Calculated properties

hexagonal CuCo3 in No. 194 | r2SCAN | density: 9.11 g/cm³ | energy above competing phases: 84 meV/atom | cohesive energy: 4.43 eV/atom | states at Fermi level: 0.64 per eV per atom
cubic NiFe in No. 221 | PBE | density: 8.18 g/cm³ | energy above competing phases: 149 meV/atom | cohesive energy: 4.75 eV/atom | states at Fermi level: 1.50 per eV per atom [measured: NiFe (tetrataenite, P4/mmm): density = 8.28 g/cm³]